harmonic transition-state theory on rev-vdW-DF2 gives the dissociation of adsorbed CH3CH2I into adsorbed CH3CHI and H on Ru(0001) (remark: this method missed its lab check on barriers; only an estimate, as no saddle converged; further bonds break past the saddle) a log₁₀ of the forward rate constant kf (s⁻¹) at 200 °C of 0.0, a log₁₀ of the forward rate constant kf (s⁻¹) at 300 °C of 2.2, a log₁₀ of the forward rate constant kf (s⁻¹) at 400 °C of 3.8 and a log10 of the reactive sticking coefficient at 300 °C of -1.8.